DFT results

1. CdTe (#36): PET-OMAD-S (machine-learned potential) shear modulus (Hill average) 13.02 GPa, Young's modulus (Hill average) 35.28 GPa, Poisson's ratio (Hill average) 0.355, longitudinal speed of sound in a polycrystal 3.152 km/s, transverse speed of sound in a polycrystal 1.496 km/s, elastic Debye temperature 154.3 K; vs lab value: CdTe (F-43m): shear modulus 13.9 GPa (polycrystal), Poisson's ratio 0.4; CdTe (sphalerite, F-43m): Debye temperature 164 K (0 K); CdTe (zincblende, F-43m): Young's modulus 37 GPa, longitudinal speed of sound 3.35 km/s, transverse speed of sound 1.7 km/s (300 K)
2. TlHSe (P-1): PET-MAD-S 1.6+D3(BJ) (machine-learned potential) shear modulus (Hill average) 8.10 GPa, Young's modulus (Hill average) 19.59 GPa, Poisson's ratio (Hill average) 0.210
3. Au$_2$CuNi (#47): MACE-MPA-0 (machine-learned potential) shear modulus (Hill average) 39.50 GPa, Young's modulus (Hill average) 108.5 GPa, Poisson's ratio (Hill average) 0.373, longitudinal speed of sound in a polycrystal 3.671 km/s, transverse speed of sound in a polycrystal 1.649 km/s, elastic Debye temperature 225.8 K
4. Cs$_2$I$_5$In$_2$K (#12): PET-MAD-S 1.6 (machine-learned potential) shear modulus (Hill average) 4.75 GPa, Young's modulus (Hill average) 12.26 GPa, highest zone-centre vibration of the computed cell 109.1 cm⁻¹, energy of mixing from Cs3In2I5 and K3In2I5 in the C2/m structure 1.660 meV/atom, Poisson's ratio (Hill average) 0.291, longitudinal speed of sound in a polycrystal 2.006 km/s